YSi$_{3}$ (space group Cmcm, #63)
functional: DFT-r2SCAN
D(E$_{F}$): 0.30 per eV per atom

gallium bismide (space group Fm$\bar{3}$m, #225)
functional: r2SCAN+rVV10
D(E$_{F}$): 0.53 per eV per atom

Cr$_{2}$NiB$_{2}$ (space group P4/mbm, #127)
functional: DFT-r2SCAN
D(E$_{F}$): 0.69 per eV per atom

ordered Zr$_{0.5}$Ti$_{0.5}$Au$_{2}$ (space group P4/mmm, #123)
functional: DFT-r2SCAN
D(E$_{F}$): 0.35 per eV per atom

trinickel phosphide (space group Cmcm, #63)
functional: DFT-r2SCAN
D(E$_{F}$): 0.39 per eV per atom

Ti$_{3}$S$_{4}$ (space group P6$_{3}$/m, #176)
functional: DFT-r2SCAN
D(E$_{F}$): 0.27 per eV per atom

Ca$_{2}$Au$_{5}$Zn$_{12}$ (space group R$\bar{3}$m, #166)
functional: DFT-r2SCAN
D(E$_{F}$): 0.29 per eV per atom

YZr$_{2}$Al$_{2}$ (space group P4/mbm, #127)
functional: DFT-r2SCAN
D(E$_{F}$): 0.81 per eV per atom